Calculated properties

Calculations on an O atom (bonded to 2 In and 1 Zn; 3.89 Å from the defect) at an O vacancy (charge +2; the missing O was bonded to 1 In, 1 Ga and 1 Zn; nearest metals In at 2.6 Å, Zn at 2.9 Å and Zn at 3.4 Å) in InGaZnO4 in a low-density amorphous state at 5.24 g/cm³ with HSE06 on r2SCAN geometries (remark: such values missed their lab check; a learned potential made the glass; includes a lasting rearrangement of the glass) yield an electric quadrupole coupling constant C_Q of the O-17 nucleus of 4.76 MHz.